DFT results

PBEsol on r2SCAN+rVV10 geometries predicts that rutile TiO2 with 2 Bi for Ti and 1 O vacancy in 16 formula units (lowest arrangement found, stress-free, space group Cm, the ideal rutile cell's axes a ≤ b) (remark: not checked against measurements; the rutile cell can't hold a distortion that may lower it) has a ⟨Z*_aa⟩ of Bi of 4.46 e, an average Born dynamical charge of Bi along b of 4.46 e, a mean Born effective charge Z*_cc of Bi of 5.69 e, a ⟨Z*_aa⟩ of Ti of 6.04 e, an average Born dynamical charge of Ti along b of 6.04 e and a mean Born effective charge Z*_cc of Ti of 7.09 e.